{"formula": "Si3N4/Al0.25Ga0.75N stack with interfaces on the polar Al0.25Ga0.75N faces", "case": "N vacancy (charge 0; spin moment 1 μB; 5.8 Å into the Al0.25Ga0.75N from the interface at the N face (000-1) of Al0.25Ga0.75N; nearest its centre are Al at 1.8 Å, Ga at 1.8 Å and Ga at 1.9 Å) in a stack", "xc": "PBEsol on HSE06 geometries", "remark": "atoms' shifts narrowly missed their lab check; one small model of the interface", "initial-state shift in the 2p binding energy of one aluminum atom caused by the defect centered 1.8 Å away [eV]": 0.50, "initial-state shift in the 2p binding energy of one gallium atom caused by the defect centered 1.8 Å away [eV]": -0.08, "initial-state shift in the 2p binding energy of one gallium atom caused by the defect centered 1.9 Å away [eV]": -0.11, "initial-state shift in the 2p binding energy of one aluminum atom caused by the defect centered 2.5 Å away [eV]": 0.27, "mean defect-induced initial-state ΔE_B(N 1s) over 2 atoms 3.1 Å from the defect's centre (3rd highest of 3 groups there) [eV]": -0.03, "defect-induced ΔE_B(N 1s) (initial state, one atom 3.1 Å from the defect center, 2nd highest of 3 distinct values there) [eV]": 0.01}
{"formula": "α-quartz germanium dioxide", "case": "O vacancy, net spin 1 μB at charge +1 and 0 μB at charge 0, in a metastable form at charge 0", "xc": "HISS + one-dimensional multiphonon theory with HSE06 coupling", "remark": "one charge is never the lowest (negative U); such values missed their lab check badly, and real capture can be far faster", "direct multiphonon electron capture cross-section at 300 K, charge state +1 [cm²]": 2.7e-14}
{"formula": "reaction Ir(Me-amd)(CO)2* + O* → Ir(CH3NC(CH3)NCH2)(CO)2* + OH* on Ir(111) precovered with 7.4 O per nm²", "case": "1.61 nm² cell, Me-amd: N,N'-dimethylacetamidinate", "xc": "harmonic transition-state theory on rev-vdW-DF2", "remark": "this method missed its lab check on clean surfaces' barriers; may be too fast, as any rise to the separated fragments isn't counted", "log10 of the forward rate constant in s⁻¹ at 200 °C, per site at unit coverages": 6.2, "log10 of the forward rate constant in s⁻¹ at 300 °C, per site at unit coverages": 7.7, "log10 of the forward rate constant in s⁻¹ at 400 °C, per site at unit coverages": 8.8}
{"formula": "θ-alumina", "sg": "C2/m, No. 12", "case": "pair made of a Mg substitutional on Al and a F substitutional on O, charge -1, spin 1/2, on the O site with 3 Al at a mean 1.83 Å and the Al site with 6 O at a mean 1.93 Å, about C1 symmetry, nucleus: Al with 6 O at 1.78 to 2.04 Å, 3.23 Å from the atom with the most spin", "xc": "PBEsol on HSE06 geometries", "remark": "this charge is never the stable one", "²⁷Al quadrupolar coupling constant [MHz]": -7.68, "integrated spin magnetization in the atom's Voronoi volume [electrons]": 0.014}
{"formula": "abstraction saddle point of the gas-phase reaction ScBr3 + CH3 → ScBr2 + CH3Br", "case": "doublet path", "xc": "ωB97X-D3(BJ)", "magnitude of the imaginary vibrational frequency [1/cm]": 493, "Sc···C separation in the additional bonding contact between the reactants [Å]": 4.04, "Sc-C Mayer bond order (extra bond between the reactants)": 0.17, "Hirshfeld charge of the first reactant fragment [e]": -0.07, "fragment spin population of reactant 1": 0.54}
{"formula": "polar Pca2₁ phase of HfO2 with 6.25 cat.% Y and compensating vacancies on 1.56% of O sites", "case": "(111) film at +1% biaxial strain, one quasi-random Hf30Y2O63 cell", "xc": "r2SCAN+rVV10", "mean displacement of the anions along the polar axis from the cubic fluorite positions [Å]": 0.262}
{"formula": "Zn at the Σ3 (112) coherent twin (symmetric tilt about [1-10]) in bcc W", "case": "substituting for W, 8.13 solute atoms per nm²", "xc": "DFT (r2SCAN)", "shortest Zn-W contact [Å]": 2.65, "d_min(Zn-Zn) [Å]": 2.74, "net atomic charge of the Zn solute from Bader analysis [e]": -0.03, "grain boundary expansion relative to the clean boundary, measured along the boundary normal [Å]": -0.11}
{"formula": "bare CoSi2(111), ending in a Si-Co-Si trilayer", "case": "ordered monolayer of the phosphonic acid C18H39O3P (R-PO(OH)2 → RPO3H* + ½ H2, R = octadecyl)", "xc": "BEEF-vdW on rev-vdW-DF2 geometries", "remark": "this kind of calculation missed its lab check; at one density or more, a proton has passed between the heads, so the equation gives their average form; at one density or more, includes a rearrangement of the surface", "most favorable packing density by energy per molecule (3.28 or 4.1) [molecules/nm²]": 4.10}